First-principles data

Ti8Os4Ir8Ge3Si5 [R3m] | DFT-r2SCAN | theoretical density 11.95 g/cc | signed distance to the hull of all other phases (positive above) 15 meV atom⁻¹ | cohesive energy (E_coh) 6.62 eV atom⁻¹
Ca12Al14O33 [I-4] | DFT-r2SCAN | theoretical density 2.69 g/cc | signed distance to the hull of all other phases (positive above) 17 meV atom⁻¹ | cohesive energy (E_coh) 6.16 eV atom⁻¹ [experimental value: Ca12Al14O33 (cubic, I-43d): density = 2.69 g/cm³ (may contain some hydroxyl)]
Ca2Zr3O8 [P-1] | LAK | theoretical density 4.50 g/cc
NaSr3Ir2Ta2O12 [R-3] | DFT-r2SCAN | theoretical density 8.20 g/cc | cohesive energy (E_coh) 6.06 eV atom⁻¹ | density of states at the Fermi energy 0.284 per eV per atom
YBiSc2(BO3)4 [P-1] | DFT-r2SCAN | theoretical density 4.63 g/cc | signed distance to the hull of all other phases (positive above) 6 meV atom⁻¹ | cohesive energy (E_coh) 6.64 eV atom⁻¹
LiAl7O2N6 [Pmc21] | DFT-r2SCAN | theoretical density 3.14 g/cc | signed distance to the hull of all other phases (positive above) 10 meV atom⁻¹ | cohesive energy (E_coh) 5.78 eV atom⁻¹
cubic NaTaO3 [Pm-3m] | DFT-r2SCAN | theoretical density 6.82 g/cc | signed distance to the hull of all other phases (positive above) 24 meV atom⁻¹ | cohesive energy (E_coh) 6.39 eV atom⁻¹ [experimental value: NaTaO3 (Pnma): density = 7.127 g/cm³ (single crystal)]
Ac2AgPO2 [P63/mmc] | DFT-r2SCAN | theoretical density 8.30 g/cc | signed distance to the hull of all other phases (positive above) -19 meV atom⁻¹ | cohesive energy (E_coh) 5.61 eV atom⁻¹
Li2TiN2 [P-3m1] | DFT-r2SCAN | theoretical density 3.41 g/cc | cohesive energy (E_coh) 4.71 eV atom⁻¹
La2CdAs4 [P21] | DFT-r2SCAN | theoretical density 6.33 g/cc | signed distance to the hull of all other phases (positive above) 28 meV atom⁻¹ | cohesive energy (E_coh) 4.00 eV atom⁻¹ | density of states at the Fermi energy 0.09 per eV per atom
Ti15Sn4MoO40 [P1] | r²SCANh | theoretical density 4.97 g/cc
Zn3Se2S [Cc] | r²SCAN+rVV10 | theoretical density 5.00 g/cc | signed distance to the hull of all other phases (positive above) 5 meV atom⁻¹ | cohesive energy (E_coh) 3.13 eV atom⁻¹